N DB with two Si back bonds near the Si$_3$N$_4$/Al$_{0.25}$Ga$_{0.75}$N interfaces on the polar faces, 2.7 Å into the amorphous Si3N4 from interface 1, the metal face, (0001), of Al0.25Ga0.75N against Si3N4, total charge 0, reaction: N• + H2 → N-H + H
functional: RPBE
remark: one path at one site in one model; the released atom ends up bonded, not free; not checked against measurements
E$_{IS}$ − E(DB⁰) − E(H$_2$, gas): 0.95 eV
E$_{TS}$ relative to neutral DB + H$_2$(g): 1.14 eV
energy of the reaction-path end point relative to the neutral dangling bond and H$_2$ at infinite separation: -0.36 eV
reaction energy for infinitely separated reactants and products: 0.16 eV

hexagonal La2O3 (P-3m1), C on La's site
functional: DD-RSH-CAM
remark: r2SCAN misplaces the host's 4f levels; the host's gap may be too wide; this method missed its lab check
(+1/−1) transition level above the valence band: 4.77 eV
(+1/−1) transition level below the conduction band: 1.51 eV

zinc-blende GaAs (F-43m), N on As's site next to interstitial H, charge +1, atom: N with 1 H at 1.03 Å and 3 Ga at 2.07 Å, part of the defect
functional: r2SCAN ΔSCF
remark: such values missed their lab check; one k-point can split like atoms by about 0.3 eV
N 1s BE shift referenced to the nitrogen-on-arsenic defect with charge 0: 0.81 eV
initial-state N 1s binding-energy shift with respect to the N_As defect with charge 0: 0.25 eV
final-state screening term in ΔE$_B$(N 1s) relative to N_As(q = 0): 0.56 eV

α-cristobalite SiO2(101) with 4.9 single silanols per nm², C atom (in C16H41HfN4; bonded to 3 H and C; 2.5 Å above the adsorbate-free surface's top heavy atom) of reacted Hf(NEt2)4 (turned into C16H41HfN4 (with H from the slab, on O)), coverage 0.61 per nm²
functional: r2SCAN on r2SCAN+rVV10 geometries
remark: other products may be lower
Q$_{Bader}$ of C (ground state): -0.04 e
Bader atomic charge q(C) in the core-hole final state, hole charge counted: -1.14 e
change in adsorbate Bader electron population from the ground state to the core-hole state (overestimates electron transfer): 0.05

gaseous La(SH)2⁻, singlet, anion of: bis(sulfanyl)lanthanum
functional: ωB97X-D3(BJ)
remark: a ground state's spin is unsure
r(La-S) (center to ligand): 2.715 Å
θ(S–La–S): 135 °

amorphous LaAlO3, reaction La-O + H2O → La-OH + H-O of one molecule with one La-O bond, at one 2.22 Å bond picked for a low transition state and for a low product, with the attacked La bonded to 6 O, and the leaving O to 3 La at angles of 118° and 127° to the bond
functional: r2SCAN+rVV10
remark: a learned potential made the glass; other bonds change too; the molecule falls apart with no barrier; the attacked bond doesn't fully break
ΔZPE of reaction (vs. free molecule + bare glass): 0.11 eV

atomic H on Si-precovered Mo(110) (14.3 Si/nm²), in-plane cell area 1.12 nm²
functional: rev-vdW-DF2
remark: this method missed its lab check on clean surfaces
formation energy referenced to gas-phase H$_2$: -0.31 eV
coverage-induced change in adsorption energy from the clean surface (positive if weaker): 0.39 eV

bare bixbyite In2O3(111), reaction InCl3* + CO(g) → InCl3(CO)* at a top In atom (originally bonded to 5 O), 1.78 nm² cell
functional: ωB97M-V//r2SCAN+rVV10
remark: not checked against measurements; a state may be metastable; the last uptake includes an O atom's return to its site
ΔE$_{uptake}$ of the ligand: 0.43 eV

a shorted capacitor of polar (Pca21) Hf0.5Zr0.5O2 (001) between Mo(110) electrodes, 8 cation planes thick, ordered alloy, bcc Mo strained to fit the film, single domain, polarization counted from cubic fluorite, with Si in place of all the outermost cations at its top interface, polarized toward the top interface
functional: TASK on r2SCAN+rVV10 geometries
remark: not checked against measurements; an interface reacted
shift in the top-electrode electron injection barrier, referenced to the stoichiometric interface: -0.63 eV

Cu (Fm$\bar{3}$m), adsorbed S* on the (100) facet, unreconstructed vicinal (9 $\bar{1}$ 1) face with terraces 11.4 Å across, ledges along [011] decorated with one S per 7.6 Å, each binding to 2 Cu in the edge row and 1 Cu at the foot of the ledge
functional: DFT-PBEsol
remark: not checked against measurements; on a coarse k-mesh; may be a saddle
relative energy (lowest-energy step site set to zero): 0.55 eV

Zn(C2H5)(acac) adsorbed on Ru(0001), acac: acetylacetonate
functional: rev-vdW-DF2
adsorption-induced change in zero-point energy: -0.11 eV
net QTAIM charge on the adsorbate: -0.43 e
change in work function due to adsorption of one adsorbate per 1.59 nm²: -0.86 eV
wavenumber of the stiffest harmonic adsorbate mode: 3061 1/cm

intermetallic Sr$_3$Sn$_5$ (Cmcm), after r2SCAN structural relaxation, unit cell with b < a < c
functional: DFT-HSE06
specific Sharvin conductance, (001) plane: 0.256 ×10¹⁵ S/m²
specific Sharvin conductance, (100) plane: 0.176 ×10¹⁵ S/m²
specific Sharvin conductance, (010) plane: 0.238 ×10¹⁵ S/m²
specific Sharvin conductance, (110) plane: 0.236 ×10¹⁵ S/m²
specific Sharvin conductance, (101) plane: 0.212 ×10¹⁵ S/m²
specific Sharvin conductance, (011) plane: 0.252 ×10¹⁵ S/m²